compound; space group; system; functional; remark; result
ordered In0.75Al0.25As; P-43m; Ta atom occupying an In lattice site (TaIn), an ordered alloy; DD-RSH-CAM; "spin-orbit coupling matters here, and is left out; less sure for a partly filled d or f shell"; "double donor level (2+/+) above Ev 0.31 eV; double donor level (2+/+) below Ec 0.85 eV; donor level (+/0) above Ev 0.85 eV; donor level (+/0) below Ec 0.31 eV"
B-niobium(V) oxide; -; Cl at an interstitial site (Cl(i)); r2SCAN with HSE06 band edges; "a lower state may be missing; an unsure finite-size correction; the host's gap is unsure"; "transition level (5+/+) above Ev 1.42 eV; transition level (5+/+) below Ec 2.64 eV"
α-silicon nitride; -; In atom occupying a Si lattice site (InSi), on the 6c site with 4 N neighbours at a mean 1.74 Å; HSE06; "the host's gap may be too narrow; not checked against measurements"; "transition level (+/-) above Ev 0.69 eV; transition level (+/-) below Ec 5.44 eV"
substitutional nitrogen impurity (N_O) in amorphous In-Ga-Zn-O of composition In:Ga:Zn = 1:4:1; -; at an O site originally bonded to Ga at 1.88 Å, Ga at 1.89 Å, Ga at 2.00 Å; HSE06; "a learned potential made the glass; not checked against measurements, and a related check on crystals missed; one site in one model; may include the glass's own relaxation; includes a lasting rearrangement of the glass"; transition level (+/-) above Ev 1.54 eV
wurtzite AlN; P63mc; interstitial H, net spin 1 μB at charge 0 and 0 μB at charge -1; DD-r2SCAN; one charge is never the lowest (negative U); "acceptor level (0/-) above Ev 2.88 eV; acceptor level (0/-) below Ec 3.77 eV"
sapphire (aluminum oxide); -; Ta atom occupying an Al lattice site (TaAl); G₀W₀@r2SCAN + r2SCAN relaxation energies; "spin-orbit coupling matters here, and is left out; less sure for a partly filled d or f shell; the host's gap may be too narrow; not converged with the cell's size; not checked against measurements"; double donor level (2+/+) above Ev 5.08 eV
isolated silicon adatom on an unsupported 2H-MoS2 monolayer; -; -; r2SCAN+rVV10 with spin–orbit coupling; such values missed their lab check; "acceptor level (0/-) above Ev 2.18 eV; acceptor level (0/-) below Ec -0.45 eV; vacuum-aligned ε(0/-1) -3.94 eV"
interstitial nitrogen within the layer of free-standing single-layer 2H-MoTe2; -; -; rev-vdW-DF2; "the same atoms are lower as another defect; such values missed their lab check"; "donor level (+/0) above Ev 0.22 eV; donor level (+/0) below Ec 0.89 eV; vacuum-aligned ε(+1/0) -4.86 eV"